Computed values

Compound	Space group	Case	Theory	Remark	Result
Ag2MgGeO4	I-4	Al on the Ge site	HSE	-	transition level above valence band (0/-1) 0.72 eV; transition level below conduction band (0/-1) 1.26 eV
ordered AgIn0.5Al0.5O2	P-3m1	Ag monovacancy	DD-RSH-CAM	further charges may be stable	transition level above valence band (0/-1) 0.76 eV; transition level below conduction band (0/-1) 2.00 eV
diamond-cubic Ge	-	As-C pair (As_{Ge}–C_{Ge})	HSE	-	transition level above valence band (+1/0) 0.39 eV; transition level below conduction band (+1/0) 0.36 eV; transition level above valence band (0/-1) 0.58 eV; transition level below conduction band (0/-1) 0.17 eV
La3ONS2	C2/m	N monovacancy	r2SCAN with HSE06 band edges	further charges may be stable	transition level above valence band (+3/+2) 1.39 eV; transition level below conduction band (+3/+2) 1.54 eV; transition level above valence band (+2/+1) 2.40 eV; transition level below conduction band (+2/+1) 0.52 eV